HSE06 run on silicon(IV) selenide (space group #122) finished: theoretical band gap = 3.4 eV [measured: SiSe2 (phase not stated): band gap = 2.4 eV]
r2SCAN+D3(BJ) run on orthorhombic lanthanum orthotantalate, +1% [010] uniaxial strain finished: theoretical band gap = 3.9 eV